Simulation summary

We ran AM05 on CsCl-type ZrRu and found that its DOS near EF (about ±0.4 eV) is 0.354 states/eV per atom.